Computed values

| formula | space group | case | functional | remark | result |
|---|---|---|---|---|---|
| cubic elemental rhodium (Rh) | Fm-3m | N–vacancy complex, vacancies in equilibrium, under 1 bar of N2, if no compound forms | DFT-r2SCAN | not checked against measurements | common logarithm of the equilibrium N-to-host atom ratio in solid solution at 100 °C -39.6; common logarithm of the equilibrium N-to-host atom ratio in solid solution at 400 °C -23.6; common logarithm of the equilibrium N-to-host atom ratio in solid solution at 800 °C -16.1 |
| dissociative electron capture by gaseous AlOCl to give AlCl + O⁻ | - | - | ωB97M-V//ωB97X-D3(BJ) | not checked against measurements | reaction threshold energy from thermochemistry at 0 K 2.70 eV |